Computed values

When Li2AuCl (Fm-3m, #225) is calculated with PET-OMat-S (machine-learned potential), the formation energy per atom is -0.87 eV/atom.
When W2Ni (Cmmm) is calculated with hybrid DFT (HSE06), the formation energy per atom is 0.29 eV/atom.
When Nb2Co2GaSb (I-42d, #122) is calculated with PET-OMat-S (machine-learned potential), the formation energy per atom is -0.37 eV/atom.
When strontium metavanadate (SrV2O6) (C2/m, #12) is calculated with DFT-PBEsol, the formation energy per atom is -2.65 eV/atom.
When La2InSi (Fm-3m) is calculated with SevenNet-0 (machine-learned potential), the formation energy per atom is -0.48 eV/atom.
We ran WC on SrCa2Mg6Sb6 (P-31m) (remark: doubtful: it includes the strain energy of another functional's geometry) and found that its formation energy per atom is -0.76 eV/atom.
We ran vdW-DF2 on In5PAs2Sb2 (Imm2) (remark: doubtful: it includes the strain energy of another functional's geometry) and found that its formation energy per atom is -0.10 eV/atom.
We ran DFT (r2SCAN) on Zr2NbSi2 (P4/mbm, #127) and found that its formation energy per atom is -0.92 eV/atom.
We ran WC on Mg2Zn3CdO6 (P1, #1) and found that its formation energy per atom is -1.84 eV/atom.
When Sb4S2TeSe3 (Pm) is calculated with r2SCAN+D3(BJ), the formation energy per atom is -0.28 eV/atom.
We ran DFT (LDA) on strontium zinc tungstate (Sr2ZnWO6) (I4/m, #87) and found that its formation energy per atom is -2.84 eV/atom.
We ran DFT (LDA) on Pb2SrS3 (P-3m1, #164) and found that its formation energy per atom is -1.27 eV/atom.